DFT results

formula; case; functional; remark; result
amorphous HfO2 surface with an OH density of 6.7 nm⁻²; "reaction [C6H4FN]H* + Hf(NMe2)4 → [C6H4FN]Hf(NMe2)3* + HNMe2 (Hf(NMe2)4 = tetrakis(dimethylamido)hafnium) at a full inhibitor layer of FC6H4NH2 (bound by FC6H4NH2 + OH* → C6H5NF* + H2O; 3.3 per nm²), A = 1.19 nm² per cell"; r2SCAN+rVV10; "not checked against measurements; one patch of a glass that a learned potential made; other bonds change too"; "ΔE, separated reactants → adsorbed products 0.18 eV; ΔE, separated reactants → separated products 0.17 eV"
Mo(110) (clean surface); "reaction MoCl5 → MoCl4* + Cl* at a full inhibitor layer of pinacolborane (bound by HBpin → BC6H12O2* + ½ H2; 2.6 per nm²), A = 1.54 nm² per cell"; r2SCAN+rVV10; "not checked against measurements; other bonds change too"; ΔE, separated reactants → adsorbed products -4.45 eV
methylated amorphous SiO2 (a model of SiOCH), with 2.8 Si-CH3 and 1.4 OH per nm², carrying the product of O-H* + Mo(NMe2)4 → O-Mo(NMe2)3* + HNMe2; reaction Mo(NMe2)3* + H2 → MoH(NMe2)2* + HNMe2, A = 1.45 nm² per cell; HSE06-D3(BJ)//r2SCAN+rVV10; "not checked against measurements; a structure isn't fully relaxed; one patch of a glass that a learned potential made; the reference surface isn't in its lowest form; the reference surface relaxed to a lower form; the slab may have a lower form"; "ΔE, separated reactants → adsorbed products -0.16 eV; ΔE, separated reactants → separated products 0.64 eV; desorption energy of the gaseous by-product 0.80 eV"
Si(110), with one H on each top Si atom; reaction Si-H* + Hf(NEtMe)4 → Si-NEtMe* + HfH(NEtMe)3 (Hf(NEtMe)4 = tetrakis(ethylmethylamido)hafnium), 1.25 nm² cell; HSE06-D3(BJ)//r2SCAN+rVV10; not checked against measurements; ΔE, separated reactants → separated products 0.57 eV
amorphous WO3, OH coverage 4.1 nm⁻² (native WOx model); "reaction Hf(NMe2)4 → HfC8H24N4(H2)* (in which the surface's O-H bond parts, with what it took from the surface in brackets; Hf(NMe2)4 = tetrakis(dimethylamido)hafnium) at a full inhibitor layer of butylphosphonic acid (bound by BuPO3H2 + OH* → PC4H10O3* + H2O; 1.4 per nm²), less one molecule per cell,, A = 1.46 nm² per cell"; rev-vdW-DF2//r2SCAN+rVV10; "not checked against measurements; one patch of a glass that a learned potential made"; ΔE, separated reactants → adsorbed products -3.76 eV
native cobalt oxide, modelled as wurtzite CoO(0001) with 5.7 bridging OH/nm²; "reaction [C4H9O3P]H* + HfCl4 → [C4H9O3P]HfCl3* + HCl at a full inhibitor layer of butylphosphonic acid (bound by BuPO3H2 → PC4H10O3* + H*; 2.8 per nm²), A = 1.40 nm² per cell"; rev-vdW-DF2//r2SCAN+rVV10; "not checked against measurements; a chelated product may be lower; this method nearly closes the oxide's gap"; "ΔE, separated reactants → adsorbed products -1.39 eV; ΔE, separated reactants → separated products -0.94 eV"
Ru(0001) (clean surface); "reaction AlH3(NMe3) → AlH2(NMe3)* + H* (AlH3(NMe3) = trihydrido(trimethylamine)aluminium) at a full inhibitor layer of butanethiol (bound by BuSH → C4H9S* + ½ H2; 5.7 per nm²), A = 1.57 nm² per cell"; optB88-vdW//r2SCAN+rVV10; "not checked against measurements; other bonds change too; the inhibitors move aside, over an unknown barrier"; ΔE, separated reactants → adsorbed products 0.23 eV
TiN(111), with a full layer of O in the places of the next N, and H on one O in three, carrying the product of O-H* + Ru(tmm)(CO)3 → O-Ru(CO)3(tmm·H)*; reaction Ru(CO)3(tmm·H)* + H2 → RuH(CO)3* + tmm·H2, 0.93 nm² cell; r2SCAN+rVV10; "not checked against measurements; other bonds change too; the precursor's own reaction is doubtful; the reference surface relaxed to a lower form"; "ΔE, separated reactants → adsorbed products -0.65 eV; desorption energy of the gaseous by-product 1.63 eV"
W(110) (clean surface); "reaction MoF6 → MoF5* + F* at a full inhibitor layer of (dimethylamino)trimethylsilane (bound by SiMe3(NMe2) → SiC5H14N* + ½ H2; 2.0 per nm²), A = 1.48 nm² per cell"; optB88-vdW//r2SCAN+rVV10; "not checked against measurements; the inhibitors move aside, over an unknown barrier"; ΔE, separated reactants → adsorbed products -3.99 eV
amorphous Al2O3 surface with an OH density of 7.2 nm⁻²; "reaction O-H* + MoO2Cl2 → O-MoO2Cl* + HCl at a full inhibitor layer of (dimethylamino)dimethyl(octyl)silane (bound by SiMe2(nOct)(NMe2) + H* → SiC10H23* + C2H7N; 2.7 per nm²), A = 1.11 nm² per cell"; rev-vdW-DF2//r2SCAN+rVV10; "not checked against measurements; one patch of a glass that a learned potential made; the slab has a lower form"; ΔE, separated reactants → separated products 0.25 eV
Mo native oxide, modeled as a-MoO3 with 4.1 OH/nm²; "reaction O-H* + Ru(EtCp)2 → O-Ru(EtCp)* + EtCpH (Ru(EtCp)2 = bis(ethylcyclopentadienyl)ruthenium) at a full inhibitor layer of butylphosphonic acid (bound by BuPO3H2 + OH* → PC4H10O3* + H2O; 3.4 per nm²), less one molecule per cell,, A = 1.46 nm² per cell"; r2SCAN+rVV10; "not checked against measurements; one patch of a glass that a learned potential made; the reference layer relaxed to a lower form"; ΔE, separated reactants → separated products 0.83 eV
Cu(111) (clean surface); "reaction Ru(PhEt)(Et-chd) → Ru(PhEt)* + Et-chd* (Ru(PhEt)(Et-chd) = (1-ethyl-1,4-cyclohexadiene)(ethylbenzene)ruthenium) at a full inhibitor layer of pyridine (bound by pyridine → C5H4N* + ½ H2; 4.7 per nm²), less one molecule per cell,, A = 1.48 nm² per cell"; r2SCAN+rVV10; "not checked against measurements; the inhibitors move aside, over an unknown barrier"; ΔE, separated reactants → adsorbed products 0.02 eV
bare Pt(111); reaction MoO2(acac)2 → MoO(acac)2* + O* (MoO2(acac)2 = bis(acetylacetonato)dioxomolybdenum), 1.67 nm² cell; RPBE//r2SCAN+rVV10; "not checked against measurements; its electronic state is in doubt"; ΔE, separated reactants → adsorbed products 1.83 eV